Calculated properties

* TiSiC2 (R3m), (11-20) surface, 6.4 Å film: PBE ionization potential (IP) 4.2 eV
* monoclinic MnLi$_2$O$_2$F (Cc), (010)-oriented surface, 4.4-Å-thick slab: PBEsol ionization potential (IP) 4.1 eV